Calculated properties

We ran r2SCAN meta-GGA on HfZrRhZn [P4mm] and found that its reflectivity at 450 nm is 48 %, its reflectivity at 550 nm is 54 %, its reflectivity at 633 nm is 55 % and its reflectivity at 650 nm is 54 %.
When ScNiPt4Ga2 [P4/mmm] is calculated with r2SCAN meta-GGA, the reflectivity at 450 nm is 49 %, the reflectivity at 550 nm is 52 %, the reflectivity at 633 nm is 55 % and the reflectivity at 650 nm is 57 %.
When Ti8Si [No. 139] is calculated with r2SCAN meta-GGA, the reflectivity at 450 nm is 53 %, the reflectivity at 550 nm is 51 %, the reflectivity at 633 nm is 55 % and the reflectivity at 650 nm is 56 %.
We ran r2SCAN meta-GGA on Sr2NiIr3Sb4 [No. 115] and found that its reflectivity at 450 nm is 40 %, its reflectivity at 550 nm is 44 %, its reflectivity at 633 nm is 49 % and its reflectivity at 650 nm is 52 %.
When Ca2MgGaN [No. 123] is calculated with r2SCAN meta-GGA, the reflectivity at 450 nm is 37 %, the reflectivity at 550 nm is 29 %, the reflectivity at 633 nm is 35 % and the reflectivity at 650 nm is 35 %.
We ran r2SCAN meta-GGA on ZrAgSn [No. 186] and found that its reflectivity at 450 nm is 47 %, its reflectivity at 550 nm is 48 %, its reflectivity at 633 nm is 48 % and its reflectivity at 650 nm is 48 %.
We ran r2SCAN meta-GGA on HfTaMnRu [No. 99] and found that its reflectivity at 450 nm is 57 %, its reflectivity at 550 nm is 54 %, its reflectivity at 633 nm is 54 % and its reflectivity at 650 nm is 54 %.
We ran r2SCAN meta-GGA on BaPt4Ga2 [No. 136] and found that its reflectivity at 450 nm is 54 %, its reflectivity at 550 nm is 54 %, its reflectivity at 633 nm is 58 % and its reflectivity at 650 nm is 57 %.
We ran r2SCAN meta-GGA on ScMg2Ag3 [No. 123] and found that its reflectivity at 450 nm is 51 %, its reflectivity at 550 nm is 63 %, its reflectivity at 633 nm is 66 % and its reflectivity at 650 nm is 67 %.
When YMnNi2 [R-3m] is calculated with r2SCAN meta-GGA, the reflectivity at 450 nm is 56 %, the reflectivity at 550 nm is 55 %, the reflectivity at 633 nm is 59 % and the reflectivity at 650 nm is 60 %.
We ran r2SCAN meta-GGA on La2NiGa3 [No. 69] and found that its reflectivity at 450 nm is 47 %, its reflectivity at 550 nm is 44 %, its reflectivity at 633 nm is 44 % and its reflectivity at 650 nm is 45 %.
When NbV2Au2 [No. 139] is calculated with r2SCAN meta-GGA, the reflectivity at 450 nm is 59 %, the reflectivity at 550 nm is 59 %, the reflectivity at 633 nm is 57 % and the reflectivity at 650 nm is 57 %.